Calculated properties

[r²SCAN+rVV10 on rev-vdW-DF2 geometries] theta-TaN(0001) terminated by Ta, ordered monolayer of the carboxylic acid C5H10O2 (R-COOH → RCOO* + ½ H2, R = butyl), coverage 4.48 molecules nm⁻², 1 per surface cell (remark: not checked against measurements; the uncoated surface has a lower, rebuilt form; a carboxylate has bent over, and binds through its carbon too): ΔE_rxn per molecule (vs uncoated surface + gas, negative if favourable) = -3.60 eV
[BEEF-vdW on rev-vdW-DF2 geometries] bare (10-10) surface of AlN, ordered monolayer of the phosphonic acid C12H11O3P (R-PO(OH)2 → RPO3H* + H*, R = biphenyl-4-yl, H* on a surface anion), coverage 2.59 molecules nm⁻², 2 per surface cell (remark: not checked against measurements; protons moved, so the layer isn't quite the equation's product): ΔE_rxn per molecule (vs uncoated surface + gas, negative if favourable) = -6.59 eV